We ran B3LYP on S2SnTe2W (space group No. 5) and found that its calculated lowest direct band-gap energy E_dir is 2.231 eV.
We ran SevenNet-0 (machine-learned potential) on Ag4Al2Gd5Y (space group No. 139) and found that its bulk modulus B is 60 GPa.